## VAl10 (Fd-3m)
r2SCAN+rVV10//rev-vdW-DF2 results
formation energy: -0.10 eV/atom

## clean tungsten (110) surface, reaction Hf(NMe2)4 → Hf(NMe2)3* + NMe2* (Hf(NMe2)4 = tetrakis(dimethylamido)hafnium) at a full inhibitor layer of pyridine (bound by pyridine → C5H4N* + ½ H2; 4.7 per nm²), A = 1.48 nm² per cell
r2SCAN+rVV10 results
remark: an unconfirmed saddle; the inhibitors move aside, over an unknown barrier
Bader charge of the reacting W atom at the transition state: 0.60 e
Bader charge of the reacting Hf atom at the transition state: 2.34 e
Bader charge of the reacting N atom at the transition state: -1.15 e